First-principles data

rearranged bare (0001)-oriented beta-Si₃N₄ surface after adsorbing 9.3 × 10¹⁴ Cl atoms/cm², A = 1.50 nm² per surface cell by r2SCAN+rVV10 (remark: a rebuilt layer, which a real surface needn't reach; from a provisional projection) => initial-state average ICOHP of the back bonds to Si left unbroken, for surface N that gains 1 added Cl neighbors -9.39 eV, mean ICOHP of the intact N–Si back bonds after modification, for surface N bonded to 1 added Cl -8.05 eV